DFT results

Calculations on the reaction N-H* + MoCp2H2 → N-MoH(C5H5)2* + H2 (MoCp2H2 = bis(cyclopentadienyl)dihydridomolybdenum) on a-Si3N4 with 4.3 NH2/nm² and 4.3 NH/nm² (lateral cell area 1.16 nm², under 10 Pa of gas) with transition-state theory on rev-vdW-DF2//r2SCAN+rVV10 (remark: this method missed its lab check on sticking probabilities; its edge-sharing tetrahedra may be unusually reactive; one patch of a glass that a learned potential made; the slab has a lower form; with estimated vibrations) yield a log10 of the first-order rate constant for reaction of the adsorbed species, in s⁻¹, at 250 °C of -11.9.
With rev-vdW-DF2//r2SCAN+rVV10, we obtain for the removal of one surface atom as ZnF2(g) on rearranged OH-terminated amorphous InGaZnO4 with 3.4 OH/nm² replaced by F (A = 1.16 nm² per surface cell) (remark: not checked against measurements; an upper bound; one patch of a glass that a learned potential made) a minimum removal energy over the sites sampled, any ligands coming from the surface of 3.58 eV.
With r2SCAN ΔSCF on r2SCAN+rVV10 geometries, we obtain for a surface O atom (bonded to H and Ta; donating an H bond to O; 1.2 Å below the surface's top heavy atom; one of 3 alike) of amorphous Ta2O5 surface with OH at an areal density of 4.7 nm⁻² (remark: its lab check passed, but had no case like this; one small patch, and a learned potential made the glass; the surface is metastable, as it has a lower form) an O 1s CEBE (vs. vacuum, calibrated to one measured line) of 535.55 eV, a ΔBE(O 1s) vs. the substrate peak of 0.32 eV, an initial-state O 1s chemical shift referenced to the substrate signal of -0.50 eV and a final-state contribution to the O 1s core-level shift relative to the substrate peak of 0.82 eV.
Calculations on gaseous RhHCl2 (name: dichlorohydridorhodium) with ωB97X-D3(BJ) (remark: a ground state's spin is unsure) yield a Hirshfeld charge of the rhodium atom of 0.44 e, a Hirshfeld charge of the hydrogen atom of 0.01 e, a Hirshfeld charge q(Cl) per atom of -0.23 e, a Hirshfeld spin on Rh of 1.56, a Hirshfeld spin on H of -0.02 and a Hirshfeld spin population per Cl atom of 0.22.
Calculations on an O atom (neighbours Ga at 1.87 Å (which has 5 O), Ga at 1.89 Å (4 O), In at 2.12 Å (5 O)) in amorphous 2:1:1 indium-gallium-zinc oxide (quenched structure 2, no defects) with r2SCAN meta-GGA (remark: not checked against measurements; a learned potential made the glass) yield an initial-state O 1s core-level shift (CLS) from the mean O binding energy in the defect-free film of 0.14 eV.
With HSE06 ΔSCF on r2SCAN geometries, we obtain for an In atom (neighbours O at 2.07, 2.11, 2.16 and 2.21 Å; H at 1.80 Å; nearest metal Ga at 3.03 Å; 1.6 Å from the defect) at an O vacancy holding two H (charge +2; as one H on metal and a hydroxyl; the missing O was bonded to 2 In, 1 Ga and 1 Zn; nearest metals In at 1.6 Å, Ga at 2.4 Å, In at 2.5 Å, Zn at 2.8 Å and In at 3.7 Å) in amorphous In-Ga-Zn oxide (In:Ga:Zn = 4:1:1) (remark: not checked against measurements; a learned potential made the glass; without the cell's charged background, about 0.2 eV higher per unit of positive charge) an In 3d core-level shift (CLS) from the mean In binding energy in the pristine film of 0.07 eV.
Calculations on an O vacancy in the near-interface region of crystalline monoclinic HfO2(001) on amorphous SiO2 (at a depth of 0.6 Å in amorphous SiO2 from interface 1, with 1 Hf and 1 Si nearest neighbors) with HSE06 hybrid DFT (remark: one site in one model; one charge is only metastable; this method missed its lab check; includes rebonding) yield an E_opt(-2→-1) above the valence-band top of monoclinic HfO2 of 4.86 eV, a Franck-Condon shift in the final state of the -2 → -1 charge transition of 1.08 eV and a ΔQ (-1/-2) of 12.0 amu^½ Å.
With r2SCAN meta-GGA, we obtain for N at the (10-11)[1-210] symmetric tilt grain boundary in hcp Ru (most stable site, one solute atom per 0.66 nm²) a nearest Ru neighbor distance of the N solute of 1.91 Å, a q_Bader of the N solute of -1.06 e and a Voronoi polyhedral volume of the N solute atom of 9.0 Å3.
Calculations on C on Si's site with added H near the interface of HfO2/SiO2 on Si0.75Ge0.25(001) strained to Si (3.1 Å into Si0.75Ge0.25 from interface 1 (top (001) face of Si0.75Ge0.25, in contact with SiO2)) with HSE06 hybrid DFT (remark: one site in one model; not checked against measurements) yield an energy required to remove the H atom to a free neutral atom at fixed defect charge 0 of 2.09 eV, a binding energy of H in the p-type limit (E_F at the Si0.75Ge0.25 VBM, free-atom reference, positive if bound) of 2.09 eV, a BE w.r.t. free H atom (positive = bound, midgap E_F in Si0.75Ge0.25) of 2.09 eV and a H binding energy E_b (free-atom reference, positive if bound, E_F at the Si0.75Ge0.25 CBM) of 2.32 eV.
Calculations on a Zn atom (bonded to 4 O; 2.70 Å from the defect) at an O vacancy holding two H (charge 0; as two H on metals; the missing O was bonded to 3 Ga; nearest metals Ga at 1.6 Å, Ga at 2.2 Å, Ga at 3.1 Å, Zn at 3.2 Å and Ga at 3.3 Å) in amorphous GaZnO_x (Ga/Zn = 2/1) with r2SCAN meta-GGA (remark: not checked against measurements; a learned potential made the glass; with the core hole its sign may differ) yield an initial-state Zn 1s core-level shift (CLS) from the mean Zn binding energy in the defect-free film of 0.57 eV and a Zn 1s binding energy shift without final-state effects, relative to the same atom in the absence of the defect of 0.24 eV.
With r2SCAN meta-GGA, we obtain for interstitial oxygen in amorphous indium zinc oxide (In:Zn = 1:3) (at a site where it rests at charge 0 as a peroxide ion, with O bonded to Zn at 2.00 Å, Zn at 2.08 Å, Zn at 2.22 Å, and O bonded to Zn at 2.04 Å, In at 2.13 Å, Zn at 2.13 Å, Fermi level at the conduction band minimum, against ½O2) (remark: a learned potential made the glass; not checked against measurements, and a related check on crystals missed; one site in one model) an energy required to form the defect in charge state 0 of 0.85 eV and an energy required to form the defect in charge state -2 of -0.08 eV.
With r2SCAN with half a core hole, we obtain for an O atom (neighbours Zn at 1.86 Å (which has 4 O), In at 2.12 Å (5 O), In at 2.20 Å (6 O), Zn at 2.28 Å (5 O)) in amorphous In-Ga-Zn oxide (In:Ga:Zn = 5:1:3) (defect-free, quenched sample 1, 1 eV broadening, energy scale calibrated to ZnO's measured peak) (remark: such values missed their lab check; a learned potential made the glass) an onset energy of the oxygen K-edge NEXAFS spectrum at the 0.25 Mb level of 531.52 eV, an O K-edge XAS centroid (528–548 eV) of 538.71 eV, a position of the 1st of 3 absorption peaks at the O K edge of 534.6 eV, an O K-edge XAS peak position (peak 2 of 3) of 538.5 eV and an oxygen K-edge NEXAFS peak position (3rd peak out of 3) of 544.7 eV.
With harmonic transition-state theory on optB88-vdW//rev-vdW-DF2, we obtain for the reaction CH3C* → CH2C* + H* on N/Ti-terminated TiN(100) (remark: the same calculation in rev-vdW-DF2 missed its lab check on barriers; the saddle has no imaginary mode on a rigid slab) a base-10 logarithm of the forward reaction rate constant in s⁻¹ at 200 °C of 3.3, a base-10 logarithm of the forward reaction rate constant in s⁻¹ at 300 °C of 4.8, a base-10 logarithm of the forward reaction rate constant in s⁻¹ at 400 °C of 5.9 and a log10 of the reverse rate coefficient in s⁻¹ per surface site at 300 °C, for unit coverages of the reacting species of 8.5.
Calculations on an O atom (bonded to 2 Si at 1.62 to 1.70 Å with an angle of 165°; 1.7 Å from the defect's centre; 0.1 Å into the Si from the interface) at a Si dangling bond (backed by two Si and one O) (charge -1; 0.3 Å into the Si from the interface) in a stack of HfO2/Si(001) with HSE06 ΔSCF (remark: atoms' shifts narrowly missed their lab check; one small model of the interface) yield an O 1s core-level shift (CLS) referenced to the same atom in the defect-free cell of -0.92 eV.
With transition-state theory on rev-vdW-DF2//r2SCAN+rVV10, we obtain for the reaction [C2H5O]* + MoO2Cl2 → Cl* + [C2H5O]MoO2Cl at a full inhibitor layer of ethanol (bound by EtOH + OH* → C2H5O* + H2O; 3.4 per nm²) on a-SiO2 slab with 4.1 surface OH per nm² (lateral cell area 1.45 nm², under 10 Pa of gas) (remark: not checked against measurements; an unconfirmed saddle; one patch of a glass that a learned potential made; the slab has a lower form; with estimated vibrations) an Arrhenius activation energy at 400 °C, relative to the adsorbed state of 1.05 eV, a log10 of the first-order rate constant for reaction of the adsorbed species, in s⁻¹, at 400 °C of 3.7, a common logarithm of the rate coefficient for the reverse process (per second) at 400 °C of 9.4 and a log10 γ (γ = reaction probability per collision) at 400 °C of -10.3.
With optB88-vdW//rev-vdW-DF2, we obtain for the decomposition of adsorbed SiH2Cl2 to adsorbed SiH2Cl and adsorbed Cl on silicon-terminated C54 TiSi2(111) with 8.8 preadsorbed bromine atoms per square nanometer (lateral cell area: 1.36 nm²) (remark: the same calculation in rev-vdW-DF2 missed its lab check on clean surfaces' barriers; the layer has a lower arrangement that the search missed; the surface itself rearranges; counts from the reactant's rearranged layer; the top may be too high, as its layer is in a higher form than the reactant's; the search may have missed a lower arrangement of the layer; may include a further rebuilding of the surface; the layer is metastable; only an estimate, as no saddle converged; it binds differently on the clean surface; the clean surface's value is doubtful) a transition-state destabilization relative to the clean surface, both energies referenced to the gas (positive = less stable) of 2.82 eV.
With r2SCAN+rVV10, we obtain for a surface Mo atom (bonded to 10 Mo, and to C of the adsorbate; level with the adsorbate-free surface's top heavy atom; one of 3 alike) beside the adsorbed product of the step SiMe3* → SiMe2* + Me* (earlier: SiMe3(NMe2) dissociates at its bond to NMe2) on clean Mo(110) surface (surface coverage 0.89 nm⁻²) (remark: the product may have lower forms) a Mo-Mo bond length (min) of 2.65 Å, a longest Mo-Mo bond distance of 3.15 Å and a Mo–C(ads) bond length of 2.45 Å.
With HSE06 hybrid DFT, we obtain for S on F's site in rutile MgF2 (P42/mnm) (remark: the carriers may be the host's own; a charge may not be stable; the host's gap may be too narrow; not checked against measurements) an ε(+3/+4) − E_v of 0.69 eV and an E_c − ε(+3/+4) of 8.77 eV.
With B2GP-PLYP-D3(BJ)//ωB97X-D3(BJ), we obtain for gaseous WO2I2 (name: diiododioxotungsten) (remark: not checked against measurements; probably a little low, as the bonds to iodine come out too short) an electron affinity (vertical) of 1.72 eV and an anion vertical detachment energy of 2.52 eV.
With HSE06 (relaxed in HSE06), we obtain for the fluorine-on-oxygen substitutional defect in amorphous indium-gallium-zinc oxide (In:Ga:Zn molar ratio of 1:3:2) (averaged over sites) (remark: a learned potential made the glass; not checked against measurements) an energy change on filling the oxygen vacancy from ½F2 (charge 0 before and +1 after, Fermi level at the conduction band edge, negative if favourable) of -3.83 eV and an energy change on filling the oxygen vacancy from ½F2 (charge +2 before and +1 after, Fermi level at the conduction band edge, negative if favourable) of -4.62 eV.
Calculations on the reaction ReOF3(g) + e⁻ → ReF3⁻(g) + O(g) with CCSD(T)//ωB97X-D3(BJ) (remark: not checked against measurements) yield a minimum energy thermochemically required for the reaction at 0 K of 4.23 eV.
With scalar-relativistic PBE0, we obtain for an isolated neutral He–Tc atom pair (head-on impact, CM-frame energies, lowest electronic state obtained) (remark: not checked against measurements) a r_min(E = 1000 eV) of 0.2652 Å and a r_min(E = 3000 eV) of 0.1491 Å.
With PBE0-D3(BJ)//ωB97X-D3(BJ), we obtain for the gas-phase dissociative ionization e⁻ + SnMe3(OAc) → SnMe2(OAc)⁺ + CH3 + 2 e⁻ (remark: not checked against measurements) a minimum energy thermochemically required for the reaction at 0 K of 8.72 eV.
Calculations on Ru on B's site in Al7BN8 (Cm) (an ordered alloy) with DD-RSH-CAM (remark: a charge may not be stable) yield a max. stable charge state q of 3 e.
Calculations on the gas-phase reaction PbBr2 → PbBr + Br with a collision-limit estimate on ωB97M-V//PBE0-D3(BJ) (remark: not checked against measurements; spin-orbit coupling is treated only roughly) yield an upper-limit estimate of log10(k_∞ / s⁻¹) at T = 200 °C of -13.4, an upper-limit estimate of log10(k_∞ / s⁻¹) at T = 300 °C of -8.4 and an upper-limit estimate of log10(k_∞ / s⁻¹) at T = 400 °C of -4.8.
With HSE06-D3(BJ)//r2SCAN+rVV10 with a ωB97M-V cluster correction, we obtain for the reaction H* + H* → H2(g) (recombinative desorption) at neighbouring atoms of two dimers in one row (Si-H and C-H) on Si(001)-2x1:H (lateral cell area of 2.36 nm²) (remark: r2SCAN+rVV10 missed its lab check on barriers) an E_a of 3.64 eV.
Calculations on a freestanding 1.12 nm (111) film of cubic AlRu (Pm-3m) (13 atomic planes, Al termination on each side, ordered N adsorption on the top surface at 6.5 atoms nm⁻²) with RPBE on rescaled r2SCAN geometries (remark: this method missed its lab check on elements' work functions) yield a (Φ_top + Φ_bottom)/2 of 4.31 eV.
With vdW-DF2, we obtain for AlCl3 at the θ-TaN(0001) surface, fully NH-terminated on the next N sites (associative (non-dissociative) adsorption at 1.12 nm⁻²) (remark: an idealized termination; a bond of the surface opens) a shortest Al(adsorbate)-N(surface) bond length of 1.89 Å.
Calculations on the fluorine-on-oxygen substitutional defect in amorphous indium-gallium-zinc oxide (In:Ga:Zn molar ratio of 1:1:2) (at an O site with original bond lengths of 1.86 and 1.88 Å (Ga–O) and 1.99 Å (Zn–O), E_F at the CBM, relative to ½F2 and ½O2) with HSE06 (relaxed in HSE06) (remark: a learned potential made the glass; not checked against measurements; one site in one model; the ion has left its site, so it's more like an interstitial near a neutral vacancy; includes a lasting rearrangement of the glass) yield an energy required to form the defect in charge state -1 of 0.42 eV.
With optB88-vdW//rev-vdW-DF2, we obtain for cyclo[C(CHCH)CHCHCHCH]* + * → cyclo[C(CHC)CHCHCHCH]* + H* over Ir(111) (remark: the same calculation in rev-vdW-DF2 missed its lab check) an activation barrier relative to the adsorbed reactant of 0.62 eV.
Calculations on gaseous GaEtCl (name: chloro(ethyl)gallium) with ωB97M-V//ωB97X-D3(BJ) yield an E(cation//cation) − E(cation//neutral) of -1.05 eV and an energy change on structural relaxation of the anion after vertical electron attachment of -0.49 eV.
Calculations on the reaction GeH2(g) + H* → GeH3* (insertion in a surface bond) at a surface Ge atom on (110) face of germanium capped with hydrogen atoms (lateral cell area of 1.36 nm²) with r2SCAN+rVV10 yield a d_Ge-Ge (new bond, final state) of 2.43 Å and an interatomic distance of the newly created Ge-H bond in the reaction product of 1.52 Å.